Calculated properties

## GaSb in F-43m, sheared along [11-2] on (111), cell otherwise free to relax
r²SCAN results
Ga-Sb bond length (most elongated bond of this type) under a shear strain of 17.5%: 2.700 Å
Ga-Sb bond length (most elongated bond of this type) under a shear strain of 21%: 2.707 Å
Ga-Sb bond length (most elongated bond of this type) under a shear strain of 24.5%: 2.712 Å
Ga-Sb bond length (most elongated bond of this type) under a shear strain of 28%: 2.718 Å
Ga-Sb bond length (most elongated bond of this type) under a shear strain of 31.5%: 2.725 Å
Ga-Sb bond length (most elongated bond of this type) under a shear strain of 35%: 2.731 Å

## α-cristobalite SiO2(101) with 4.9 single silanols per nm², band of the antisymmetric N-C stretch of CH3 bonded to N (mixed with the rock of CH3 bonded to N; one mode per cell) at the reacting site after the step O-Hf(C5H5)(NMe2)2* → O-HfH(C5H5)(NMe2)* + MeN=CH2 (earlier: HfCp(NMe2)3 binds at O-H and loses NMe2 as HNMe2), 1.6 nm² cell
PBEsol results
remark: such values missed their lab check in r2SCAN+rVV10; the product may have lower forms
ν̃_harm: 1171 cm-1

## the aqueous cleavage of the In-P bond of In(OH)2(H2O)-PH2 (a cluster model of InP) by water, 4 further explicit waters, in pure water, hydrolysis
ωB97M-V/SMD//B3LYP-D4 results
remark: this method missed its lab check; includes the metal's uptake of water; the metal may hold too few waters
electronic energy of the intermediate relative to the separated reactants (with the bond whole and no new group other than water on the metal): -34.7 kJ/mol
relative electronic energy of TS2 (In-P scission, separated reactants as zero): -34.5 kJ/mol

## reaction Ir(MeCp)(chd)* → Ir(MeCp)* + chd* on Ir(211) precovered with 7.7 O per nm², 1.82 nm² cell, chd: 1,3-cyclohexadiene
RPBE//rev-vdW-DF2 results
remark: an adsorbate's ring lies on the surface, and has nearly left its metal; an adsorbed state may be short-lived; the barrier may be far too high, as the path may not begin at the reactant's lowest pose; DFT didn't follow the whole path; the reactant is unbound in this method, so this means little; the top lies below the separated reactants or products
forward barrier E_a,fwd, referenced to the adsorbed reactant: -0.64 eV

## gaseous Se(NH2)(NEt2), name: amido(diethylamido)selenium
G0W0@ωB97X-D3(BJ)//ωB97X-D3(BJ) results
ionisation energy of occupied level 13, counted from the highest, degenerate levels grouped: 16.3 eV
ionisation energy of occupied level 14, counted from the highest, degenerate levels grouped: 16.9 eV
ionisation energy of occupied level 15, counted from the highest, degenerate levels grouped: 18.9 eV

## hexagonal La2O3 in P-3m1, Fe on La's site, charge +2, spin 7/2, about Cs symmetry, nucleus: O with 5 La at 2.64 to 2.78 Å and 3 O at 2.66 to 3.02 Å, 3.28 Å from the atom with the most spin, mean of 2 alike
PBEsol on HSE06 geometries results
remark: not a gapped ground state in this method
¹⁷O isotropic hyperfine coupling constant: -3.75 MHz
electron–nuclear dipolar coupling constant T for ¹⁷O (A∥ = A_iso + 2T): -12.5 MHz
¹⁷O NQCC: -9.84 MHz
Voronoi atomic spin population ρ: 0.606 electrons

## gas-phase proton-transfer reaction Ga(CH₃)₃ + PH₃ → Ga(CH₃)₂(PH₂) + CH₄
transition-state theory with Eckart tunneling on PBE0-D3(BJ)//ωB97X-D3(BJ) results
remark: the same calculation in ωB97M-V missed its lab check on rates
log10 k at 100 °C (high-pressure limit, k in cm³ molecule⁻¹ s⁻¹): -25.7
log10 k at 200 °C (high-pressure limit, k in cm³ molecule⁻¹ s⁻¹): -23.2
log10 k at 300 °C (high-pressure limit, k in cm³ molecule⁻¹ s⁻¹): -21.4
log10 k at 400 °C (high-pressure limit, k in cm³ molecule⁻¹ s⁻¹): -20.1

## dissociation of adsorbed SiHCl₃ into adsorbed SiHCl₂ and Cl on Co/Si-terminated CoSi(100) with 20.5 preadsorbed Co atoms per nm², in-plane cell area 1.17 nm²
RPBE//rev-vdW-DF2 results
remark: an adsorbed state may be short-lived; further bonds break past the saddle
reverse E_a relative to isolated adsorbed products: 2.50 eV

## bare Ta(110), C atom (in C5H5; bonded to H and 2 C, and to Ta of the surface) of the adsorbed product of the step RuCp2 → Ru(C5H5)* + C5H5*, coverage 0.81 per nm²
RPBE ΔSCF on r2SCAN+rVV10 geometries results
remark: not checked against measurements; the product may have lower forms
vacuum-referenced C 1s binding-energy shift (work function of the adsorbate-free surface added) vs. C bonded to H, 2 C and Ru in gas-phase bis(cyclopentadienyl)ruthenium: -1.46 eV

## Rh in Fm-3m, Co solute atom at the (111) surface, unreconstructed stepped (332) surface, 12.3 Å wide terraces, close-packed B steps with triangular microfacets, one step-edge Rh replaced by Co every 8.0 Å along the edge
PBEsol results
Co site moment, m(Co): 1.9 Bohr magnetons

## clean copper (100) surface, ordered monolayer of C6H6O (R-OH → RO* + ½ H2, R = phenyl), coverage 5.26 molecules nm⁻², 2 per surface cell
rev-vdW-DF2 results
remark: this kind of calculation missed its lab check; such tilts were far too large
average chain tilt angle with respect to the surface normal: 11 degrees

## pristine (001) surface of β-Mo₂N, ordered monolayer of the carboxylic acid C9H18O2 (R-COOH → RCOO* + ½ H2, R = octyl), coverage 5.54 molecules nm⁻², 1 per surface cell
r2SCAN+rVV10 on rev-vdW-DF2 geometries results
remark: not checked against measurements; r2SCAN+rVV10's magnetism here may be an artefact
work function Φ of the uncoated substrate: 3.81 eV